DFT results

VCu<sub>2</sub>Te<sub>2</sub>S<sub>2</sub> (Cmm2, no. 35) by rVV10 -> near-Fermi-level density of states (DOS, window half-width ≈ 0.4 eV) 0.519 states/eV per atom, Hill shear modulus 12.61 GPa, E<sub>Hill</sub> 32.64 GPa, Γ-point frequency of the computational cell's topmost phonon branch 459.7 cm⁻¹, ΔE<sub>mix</sub> vs. P-42m Cu<sub>2</sub>VS<sub>4</sub> and P-42m Cu<sub>2</sub>VTe<sub>4</sub> -26.36 meV per atom, ν (Hill average) 0.295